Computed values

optB88-vdW//rev-vdW-DF2 run on splitting of an adsorbed O2 molecule into 2 O adatoms on Cl-precovered Rh(211), Cl coverage 5.6 nm⁻², supercell area of 1.07 nm² (remark: the same calculation in rev-vdW-DF2 missed its lab check on clean surfaces' barriers; any barrier to entering the layer is left out; the saddle is mainly another motion than the bond's breaking) finished: saddle-point energy with respect to the gaseous reactant = -0.92 eV
RPBE//rev-vdW-DF2 run on reaction Ru(Me-amd)2(CO)2* → Ru(Me-amd)(CO)2* + Me-amd* on Ru(10-15) precovered with 10.6 B per nm², 1.69 nm² cell, Me-amd: N,N'-dimethylacetamidinate (remark: the surface itself rearranges; the search may have missed a lower arrangement of the layer; only an estimate, as no saddle converged) finished: saddle-point energy with respect to the gaseous reactant = -0.70 eV
optB88-vdW//rev-vdW-DF2 run on the reaction Ir(CH2CHCH2)(CO)3* → Ir(CH2CCH2)(CO)3* + H* on Ir(111) precovered with 5.6 NH per nm², 1.61 nm² cell (remark: the same calculation in rev-vdW-DF2 missed its lab check on clean surfaces' barriers; the layer has a lower arrangement that the search missed; the layer rearranges into a higher form than its reference, and a lower one may exist; the search may have missed a lower arrangement of the layer) finished: saddle-point energy with respect to the gaseous reactant = -2.32 eV, ΔETS relative to the clean surface (gas-phase reference for both) = 0.95 eV
optB88-vdW//rev-vdW-DF2 run on (CH3)3CNH2* dissociation to (CH3)3CNH* + H* on F/Mo(110) with 10.7 F atoms/nm², supercell area of 1.12 nm² (remark: the same calculation in rev-vdW-DF2 missed its lab check on clean surfaces' barriers; the layer has a lower arrangement that the search missed; the layer rearranges into a higher form than its reference, and a lower one may exist; any barrier to entering the layer is left out) finished: saddle-point energy with respect to the gaseous reactant = -0.58 eV